DFT results

Q: What does MACE-MPA-0 (machine-learned potential) give for a neutral vacant Te site in Na3TeH [Pm-3m] (supercell size: 40 atoms, reference: pure elements)?
A: The energy of formation is 3.84 eV.

Task: estimate the DFT-PBEsol result for a neutral vacant Al site (site 7 of 7) in ordered In0.125Al0.875P0.625As0.375 [Cm] (supercell size: 32 atoms, reference: pure elements) (remark: doubtful: the cell, or its vacuum, may be too small for this result).
Answer: energy of formation 3.64 eV

Task: estimate the DFT (LDA) result for a neutral vacant P site in rubidium sodium copper phosphide (RbNa2Cu3P2) [R-3m] (supercell size: 32 atoms, reference: pure elements) (remark: doubtful: it includes the strain energy of another functional's geometry).
Answer: energy of formation 3.02 eV

Q: What does hybrid DFT (HSE06) give for a neutral vacant Si site in Lu2Si2O7 [P41212] (supercell size: 44 atoms, reference: pure elements)?
A: The energy of formation is 13.49 eV.

Q: What does DFT (LDA) give for a neutral vacant Ga site (site 3 of 4) in Ga4Al3P4As3 [Imm2] (supercell size: 28 atoms, reference: pure elements) (remark: doubtful: it includes the strain energy of another functional's geometry)?
A: The energy of formation is 3.99 eV.

Q: What does DFT-PBEsol give for a neutral vacant Ti site in TiPd7 intermetallic [Fm-3m] (32-atom supercell, Ti-rich conditions)?
A: The energy of formation is 3.07 eV.

Q: What does DFT (LDA) give for a neutral Zn-on-Hg antisite defect in ordered Hg0.25Zn0.75S0.25Te0.75 [Amm2] (supercell size: 32 atoms, reference: pure elements)?
A: The energy of formation is -0.40 eV.

Q: What does PET-OMAD-S (machine-learned potential) give for a neutral Ir-on-Rh antisite in ScIrRh6 [Fm-3m] (32-atom cell, from the pure elements)?
A: The energy of formation is -0.02 eV.